monoclinic ZrO2 (P21/c), Ge on Zr's site, charge +1, spin 1/2, about C1 symmetry, nucleus: Zr with 7 O at 2.02 to 2.29 Å, 2.14 Å from the atom with the most spin
functional: HSE06
quadrupole coupling eQVzz/h of ⁹¹Zr: -23.5 MHz
field-gradient asymmetry η: 0.51
net spin on the atom (in its Voronoi cell): -0.015 electrons
net s spin on the atom (in its PAW sphere): -0.003 electrons
net p spin on the atom (in its PAW sphere): -0.001 electrons
net d spin on the atom (in its PAW sphere): -0.011 electrons